First-principles data

[r2SCAN] Fe8Ti3V (space group R3m): N(EF) = 0.95 per eV per atom
[r2SCAN] AsLa5Sn2 (space group I4/mcm): N(EF) = 0.82 per eV per atom
[r2SCAN] HfInPd2 (space group Fm-3m): N(EF) = 0.55 per eV per atom
[r2SCAN] Au4La3Si4 (space group Immm): N(EF) = 0.26 per eV per atom
[r2SCAN+rVV10] AgPSe3 (space group P21/c): N(EF) = 0.19 per eV per atom
[r2SCAN] ZnSiP (space group C2/m): N(EF) = 0.009 per eV per atom
[r2SCAN] La2C2O (space group C2/c): N(EF) = 0.30 per eV per atom
[r2SCAN] As2FeV (space group Pmc21): N(EF) = 0.40 per eV per atom
[r2SCAN] Ca5In2 (space group Ibam): N(EF) = 0.28 per eV per atom
[r2SCAN] AlPPt5 (space group P4/mmm): N(EF) = 0.12 per eV per atom
[r2SCAN] CuRhSnZr (space group F-43m): N(EF) = 0.21 per eV per atom
[r2SCAN] As2Ca2NRu2 (space group C2/m): N(EF) = 0.46 per eV per atom
[r2SCAN] Au3PtSr3 (space group C2/m): N(EF) = 0.37 per eV per atom
[r2SCAN] NNb4Ni2 (space group Fd-3m): N(EF) = 0.58 per eV per atom
[r2SCAN] O4PbPd2 (space group I41/a): N(EF) = 0.45 per eV per atom
[r2SCAN] AuPt2Zn4 (space group Cmmm): N(EF) = 0.25 per eV per atom
[r2SCAN+rVV10] CoSn3Te (space group P21): N(EF) = 0.41 per eV per atom
[r2SCAN] Cr8Co (space group I4/mmm): N(EF) = 0.53 per eV per atom
[r2SCAN] Ag6Ga12In (space group R-3m): N(EF) = 0.31 per eV per atom
[r2SCAN] CuAu6 (space group R-3m): N(EF) = 0.27 per eV per atom
[r2SCAN] Al2Te2Y7 (space group Imm2): N(EF) = 0.46 per eV per atom
[r2SCAN] BMg2Pt5 (space group I4mm): N(EF) = 0.36 per eV per atom
[r2SCAN+rVV10] SbSeTh (space group P4/nmm): N(EF) = 0.43 per eV per atom
[r2SCAN] GaTa3 (space group Cmcm): N(EF) = 0.39 per eV per atom